Formula; Symmetry; System; Theory; Remark; Result
Cd₂STe; R3m; neutral Cd vacancy (V_Cd) (next to 1 S and 3 Te), calculated in a cell of 28 atoms; PBE; doubtful; "total spin magnetic moment of the cell 0.496 Bohr magnetons; maximum local spin moment 0.120 Bohr magnetons"
CsNC; Amm2; neutral C-on-N antisite, 36-atom cell; r2SCAN; -; "total spin magnetic moment of the cell 1 Bohr magnetons; maximum local spin moment 0.164 Bohr magnetons"
HfZrSi₂O₈; I4̄m2; substitutional Ga impurity at the Si site (Ga_Si) (site 2 of 2), 16.7% Ga doping; WC; doubtful: the moment doesn't fit the electron count, so bands are partly filled on this k-mesh; "total spin magnetic moment of the cell 0.747 Bohr magnetons; maximum local spin moment 0.074 Bohr magnetons"
NbFeSb half-Heusler; -; neutral Cu interstitial (Cuᵢ), calculated in a cell of 24 atoms; PBEsol; doubtful; "total spin magnetic moment of the cell 0.404 Bohr magnetons; maximum local spin moment 0.085 Bohr magnetons"
MoO₃-II; P2₁/m; substitutional N impurity at the O site (N_O) (site 2 of 3), 1/24 substitution; rVV10; -; "total spin magnetic moment of the cell 1 Bohr magnetons; maximum local spin moment 0.544 Bohr magnetons"
ZnGa₂O₄ spinel; -; neutral Zn-on-Ga antisite (Zn_Ga), calculated in a cell of 28 atoms; LDA; -; "total spin magnetic moment of the cell 0.910 Bohr magnetons; maximum local spin moment 0.112 Bohr magnetons"
chalcopyrite AgInS₂; I4̄2d; neutral In-on-Ag antisite (In_Ag), calculated in a cell of 32 atoms; PBEsol; doubtful; "total spin magnetic moment of the cell 0.221 Bohr magnetons; maximum local spin moment 0.053 Bohr magnetons"
perovskite KNiF3; Pm-3m; Ba substituting for K, 25% Ba; AM05+U; doubtful: the cells may be in different spin or electronic states, so their differences needn't come from the stated change; total spin magnetic moment of the cell 7 Bohr magnetons
InGaS₃; Cm; substitutional Cd impurity at the In site (Cd_In) (6-fold site), 16.7% Cd doping; PBE; -; "total spin magnetic moment of the cell 0.999 Bohr magnetons; maximum local spin moment 0.317 Bohr magnetons"
SrFe₂P₄O₁₄; P1̄; substitutional Ti impurity at the Fe site (Ti_Fe) (site 2 of 2), 1/4 substitution; BLYP; not the ground state; "total spin magnetic moment of the cell 14 Bohr magnetons; maximum local spin moment 3.982 Bohr magnetons"
Mg₂CdZnO₄; P3m1; neutral Zn vacancy (V_Zn), calculated in a cell of 32 atoms; WC; -; "total spin magnetic moment of the cell 1.998 Bohr magnetons; maximum local spin moment 0.438 Bohr magnetons"
HfZrO4; Pmn21; Sc substituting for Zr, 1 in 4; mBJ; -; "total spin magnetic moment of the cell 1 Bohr magnetons; maximum local spin moment 0.216 Bohr magnetons"
Ge₄Si; C2/m; neutral Ge vacancy (V_Ge) (site 1 of 4), calculated in a cell of 30 atoms; TPSS; doubtful; "total spin magnetic moment of the cell 0.250 Bohr magnetons; maximum local spin moment 0.040 Bohr magnetons"
ZnAl2Se2Te2; C2; Si substituting for Al (site 1 of 2), 10% Si; PW91; doubtful: the moment doesn't fit the electron count, so bands are partly filled on this k-mesh; "total spin magnetic moment of the cell 0.711 Bohr magnetons; maximum local spin moment 0.115 Bohr magnetons"
ScGaAl₂O₆; R3; neutral Al vacancy (V_Al) (site 1 of 2), calculated in a cell of 40 atoms; PBE; -; "total spin magnetic moment of the cell 3 Bohr magnetons; maximum local spin moment 0.360 Bohr magnetons"
Y₂TaNbO₈; P1; substitutional P impurity at the O site (P_O) (site 3 of 8), 1/16 substitution; r2SCAN; -; "total spin magnetic moment of the cell 1 Bohr magnetons; maximum local spin moment 0.229 Bohr magnetons"
Al₂AsSb; P3m1; neutral Sb-on-Al antisite (Sb_Al) (next to 1 As and 3 Sb), calculated in a cell of 36 atoms; PBE+D4; doubtful; "total spin magnetic moment of the cell 0.248 Bohr magnetons; maximum local spin moment 0.068 Bohr magnetons"
In₃AlN₄; P3m1; neutral N vacancy (V_N) (site 3 of 4), calculated in a cell of 32 atoms; r2SCANh; doubtful; total spin magnetic moment of the cell 1 Bohr magnetons
In₂GaAlN₄; Pm; neutral N vacancy (V_N) (next to 1 Al), calculated in a cell of 32 atoms; PBE+D4; doubtful; "total spin magnetic moment of the cell 0.296 Bohr magnetons; maximum local spin moment 0.084 Bohr magnetons"
monoclinic HfO₂; P2₁/c; substitutional P impurity at the O site (P_O) (3-fold site), 1/16 substitution; PBE; -; "total spin magnetic moment of the cell 1 Bohr magnetons; maximum local spin moment 0.367 Bohr magnetons"
Sc₂ZnO₄; R3m; substitutional Ti impurity at the Sc site (Ti_Sc) (6-fold site), 1/8 substitution; PBEsol; doubtful: the moment doesn't fit the electron count, so bands are partly filled on this k-mesh; "total spin magnetic moment of the cell 0.748 Bohr magnetons; maximum local spin moment 0.525 Bohr magnetons"
CdMnTe2; Cm; neutral Te vacancy (next to 3 Cd and 1 Mn), 32-atom cell; LDA; -; "total spin magnetic moment of the cell 0.000 Bohr magnetons; maximum local spin moment 4.538 Bohr magnetons"
AlBN₂; R3m; neutral N vacancy (V_N) (site 1 of 4), calculated in a cell of 32 atoms; PBEsol; doubtful: the moment doesn't fit the electron count, so bands are partly filled on this k-mesh; "total spin magnetic moment of the cell 0.879 Bohr magnetons; maximum local spin moment 0.075 Bohr magnetons"
rock-salt YN; -; neutral Y vacancy (V_Y), calculated in a cell of 32 atoms; AM05; doubtful: the moment doesn't fit the electron count, so bands are partly filled on this k-mesh; "total spin magnetic moment of the cell 0.896 Bohr magnetons; maximum local spin moment 0.069 Bohr magnetons"
antiferrodistortive SrTiO₃; -; neutral Sr vacancy (V_Sr), calculated in a cell of 30 atoms; PBE; doubtful: the moment doesn't fit the electron count, so bands are partly filled on this k-mesh; "total spin magnetic moment of the cell 0.722 Bohr magnetons; maximum local spin moment 0.061 Bohr magnetons"
InGaSe₂; R3m; substitutional Co impurity at the In site (Co_In), 1/7 substitution; PBE+D3(BJ); doubtful; total spin magnetic moment of the cell 2.073 Bohr magnetons
cristobalite-type BPO4; I-4; neutral P interstitial, 30-atom cell; LDA; -; "total spin magnetic moment of the cell 1 Bohr magnetons; maximum local spin moment 0.306 Bohr magnetons"
fluorite-type SrCl₂; -; substitutional Ag impurity at the Sr site (Ag_Sr), 1/8 substitution; r2SCAN; -; "total spin magnetic moment of the cell 0.996 Bohr magnetons; maximum local spin moment 0.232 Bohr magnetons"
orthorhombic BaTiO₃; -; substitutional vanadium impurity at the Ti site, 1/6 substitution; PBE+U; -; "total spin magnetic moment of the cell 1 Bohr magnetons; maximum local spin moment 0.952 Bohr magnetons"
HfZrS₃Se; P3m1; substitutional As impurity at the S site (As_S) (site 1 of 3), 1/12 substitution; LDA; doubtful; "total spin magnetic moment of the cell 0.007 Bohr magnetons; maximum local spin moment 0.002 Bohr magnetons"
Y₃AlN₄; R3̄m; substitutional C impurity at the N site (C_N) (next to 6 Y), 1/16 substitution; PBEsol; doubtful: the moment doesn't fit the electron count, so bands are partly filled on this k-mesh; "total spin magnetic moment of the cell 0.719 Bohr magnetons; maximum local spin moment 0.296 Bohr magnetons"
Hf₃Si₃N₈; R3; neutral N vacancy (V_N) (next to 3 Si), calculated in a cell of 28 atoms; r2SCAN; -; "total spin magnetic moment of the cell 1 Bohr magnetons; maximum local spin moment 0.085 Bohr magnetons"